First-principles data

According to PBEsol on r2SCAN geometries, a Zr dopant on a Pt site (ZrPt) in Pt-Al compound PtAl2 [Fm-3m, #225] (chemical potentials bounded by the elemental phases or spontaneous vacancy formation, competing compounds not considered) (remark: not checked against measurements) has a dissolution energy of Zr from bulk Zr (Pt-rich) of 4.30 eV and a dissolution energy of Zr from bulk Zr (Al-rich) of 1.70 eV. According to optB86b-vdW on r2SCAN geometries, Na on Mo's site in Mo2C [Pbcn] (rich limits set by the pure elements or spontaneous vacancies, ignoring other compounds) (remark: not checked against measurements) has a dissolution energy of Na from bulk Na (Mo-rich) of 2.63 eV and a dissolution energy of Na from bulk Na (C-rich) of 2.35 eV. According to r²SCAN, the Ta interstitial (Ta_i) in Ti3SiC2 [P6_3/mmc, #194] (remark: not checked against measurements; it pushes an atom of Ti off its site) has a solution energy of Ta relative to bulk Ta of 2.44 eV. At the optB86b-vdW on r2SCAN geometries level, a Ti dopant on a Ta site (TiTa) in Ta4N5 (tantalum nitride) [I4/m, #87] (remark: not checked against measurements) shows a dissolution energy of Ti with elemental bulk Ti and Ta as reference states of -1.34 eV.